DFT results

Compound; System; Theory; Remark; TS energy relative to separated reactants [eV]; Reaction barrier from the adsorbed state [eV]; Transition-state destabilization by the inhibitor (positive if raised), inhibited minus uninhibited surface at their respective best sites [eV]; Reaction energy before product desorption, relative to the separated reactants [eV]; ΔE_rxn (separated reactants → separated products) [eV]
a-SiO2 slab with 4.1 surface OH per nm²; "reaction Ru(tmm)(CO)3 → Ru(tmm)(CO)2* + CO (Ru(tmm)(CO)3 = tricarbonyl(trimethylenemethane)ruthenium) at a full inhibitor layer of (tert-butyl)(dimethylamino)dimethylsilane (bound by SiMe2(tBu)(NMe2) + H* → SiC6H15* + C2H7N; 2.1 per nm²), less one molecule per cell,, 1.45 nm² supercell"; ωB97M-V//r2SCAN+rVV10; "not checked against measurements; one patch of a glass that a learned potential made; the slab has a lower form"; 0.90; 1.65; 0.06; 0.59; 0.80